When YZn2Ga2 (P4/nmm) is calculated with DFT-PBEsol, the volume per atom is 17.5 Å³ per atom.
When the Y3RuIn3Ge2 (10-10) surface (P-62m) (slab thickness = 12.5 Å) is calculated with DFT-r2SCAN, the work function is 3.23 eV.